DFT results

Compound, Space group, System, Method, Remark, Result
diffusion of the pair of substitutional S and a vacancy on Si sites in bulk tetragonal MoSi2, -, -, DFT (r2SCAN), this method missed its lab check, migration barrier Em 1.15 eV
a single C adatom on monolayer 1T-SnS2, -, -, r2SCAN+rVV10, "this method missed its lab check on barriers; the adatom is metastable, as it's lower once it enters or rearranges the surface; it may sink or react before it hops; may depend on the cell and k-mesh; assumes that the spin changes freely along the path", "Ed (hopping, easiest direction) 1.522 eV"
Si0.5Ge0.5(100)-(2×1):H surface with one H bonded to each dimer atom, -, "one impact of a neutral 25 eV Ar atom, impinging normally, impact parameters 0.67 Å (H, 1.4 Å above the top) and 1.18 Å (Ge, at the top), slab 0 K", RPBE on r2SCAN geometries, "not checked against measurements; a longer run might end differently; one trajectory, not a mean", "residual energy change of the relaxed slab with the Ar and everything it emitted, at rest, versus the pristine slab and the isolated projectile 9.30 eV"
magnesium at the coincidence-lattice interface between the (001) faces of W and TiN, -, "areal solute density 1/0.80 nm⁻², commensurate 8:9 surface cells, θ = 45°, ε(TiN) = -0.2%, -0.2%", DFT (r2SCAN), "this method missed its lab check; an idealized interface, with no sites tried inside the TiN", "Rice-Wang ΔW_sep per solute, solute retained on the cleaved TiN surface (< 0 embrittling) 1.16 eV; change in interfacial work of separation ΔW_sep per area, solute on the TiN side after fracture 0.23 J m⁻²"
decomposition of adsorbed Ta((CH3)3CNH2)(NH) to adsorbed Ta(NH) and (CH3)3CNH2 on the nitrogen-terminated (10-11) surface of ε-TaN, -, -, rev-vdW-DF2, -, "Ta-N separation at the saddle point for the dissociating bond 3.50 Å; modulus of the imaginary harmonic frequency of the transition structure on a rigid slab 148 cm-1; Q_ads^TS (Bader, net) -0.31 e; E_ZPE(TS) − E_ZPE(IS) -0.05 eV"
CCHCHCHCHC adsorbed on Al/Ru-terminated RuAl(110), -, -, rev-vdW-DF2, this method missed its lab check, formation energy referenced to gas-phase CH4 and H2 5.82 eV
cobalt, Fm-3m, "unsupported 2.94-nm-thick nanosheet with (100) faces, made, 17 atomic layers thick, [011] transport direction, T = 300 K", r2SCAN on rescaled PBEsol geometries, not checked against measurements; a lower magnetic state may have been missed, ballistic electrical conductance per unit width with a rigid -0.2 eV shift of the Fermi level 47.2 G₀/nm; ballistic electrical conductance per unit width with a rigid -0.1 eV shift of the Fermi level 47.1 G₀/nm; ballistic electrical conductance per unit width with a rigid +0.1 eV shift of the Fermi level 47.6 G₀/nm; ballistic electrical conductance per unit width with a rigid +0.2 eV shift of the Fermi level 49.4 G₀/nm
amorphous indium-zinc oxide (1:1 In:Zn), -, "Zn atom (bonded to 4 O at 1.94 to 2.00 Å), defect-free quenched configuration #6", HSE06 on r2SCAN geometries, such values missed their lab check; a learned potential made the glass, nuclear quadrupole coupling constant C_Q of ⁶⁷Zn 30.0 MHz
gas-phase abstraction from Ga(CH3)3 by atomic bromine to form Ga(CH2)(CH3)2 and HBr, -, -, PBE0-D3(BJ)//ωB97X-D3(BJ), the same calculation in ωB97M-V missed its lab check on activation energies; the saddle lies below the separated products, enthalpy of the doublet transition state relative to the separated reactants at 298 K 28.1 kJ mol⁻¹
zinc oxide, -, "F(O)-Va(Zn) associate, total magnetization (μB): 1 for q = 0, 0 for q = -1", DFT (r2SCAN), such energies were too low in their lab check, "vertical emission energy for radiative electron capture at charge state 0 0.72 eV; vertical optical transition energy for electron ionization at q = -1 1.25 eV; vertical optical ionization energy, hole to the valence band, initial charge state 0 0.54 eV"
Rh2Si, Pnma, "Co2Si-type structure, axes b < a < c, in tension along [100], other stresses relaxed", DFT (r2SCAN), -, dilatation at 15% applied strain in tension 3.9 %; dilatation at 17.5% applied strain in tension 4.7 %; dilatation at 18.8% applied strain in tension 5.1 %; dilatation at 20% applied strain in tension 5.6 %; dilatation at 22.5% applied strain in tension 6.6 %
near-interfacial oxygen vacancy in the Al2O3/Al0.25Ga0.75N(0001) system, -, "1.7 Å into the amorphous Al2O3 from interface 2, the N face, (000-1), of Al0.25Ga0.75N against Al2O3, total charge +1, reaction: H in the O vacancy → the vacancy + H on a nearby anion", DFT (r2SCAN), one path at one site in one model; a higher saddle may be missing; not checked against measurements, activation energy of the forward reaction 3.36 eV
polar orthorhombic Hf0.5Zr0.5O2 with Ce substituting for 12.5% of the cations, -, "(111) layer under equibiaxial strain of 0%, one Hf14Zr14Ce4O64 special quasi-random cell, domain-wall-free polarization reversal through the tetragonal phase", r2SCAN+rVV10, -, average anion displacement relative to the cations 0.537 Å; anion effective charge Z_eff averaged over its displacement -1.94 e
pristine (111) facet of Pt, -, "ordered monolayer of the phosphonic acid C6H7O3P (R-PO(OH)2 → RPO3H* + ½ H2, R = phenyl), 3.75 molecules per square nanometre, with 1 in the computational cell", r2SCAN+rVV10 on rev-vdW-DF2 geometries, not checked against measurements, grafting energy per molecule from the vapour onto the ungrafted surface (favourable when negative) -1.37 eV; bare-substrate work function 5.85 eV
H3O⁺-promoted hydrolysis of the Si–N bond of the Si3N4 model cluster Si(NH2)2(OH)-NHSiH3 in water, -, "2 additional explicit water molecules, 1 M etchant, associative mechanism", ωB97M-V/SMD//B3LYP-D4, this method missed its lab check, "Gibbs free energy of the fourth transition state (2 H transfers) relative to the separated reactants at 25 °C -16.1 kJ mol⁻¹; free energy ΔG of the fourth reaction intermediate referenced to infinitely separated reactants (adduct, 25 °C) -86.7 kJ mol⁻¹; free-energy difference at 25 °C (fifth transition state, with Si–N cleavage, minus separated reactants) -70.3 kJ mol⁻¹; product-complex free energy at 25 °C, referenced to the free reactants -122.3 kJ mol⁻¹"
"Cu solutes at the coherent Σ3 (112) twin, tilt axis [1-10], in bcc W", -, "on W sites, solute coverage 1.36 atoms/nm²", LAK + Landauer transport, the same calculation in r2SCAN missed its lab check on pure metals' clean boundaries; the functionals differ widely on the added resistance; may not be converged, ΔγGB (specific resistance change from the clean GB) 0.24 fΩ m²; areal resistance 1.35 fΩ m²; mean electron reflection probability 49.7 %; ballistic Landauer conductance per unit area 0.3678 ×10¹⁵ S/m²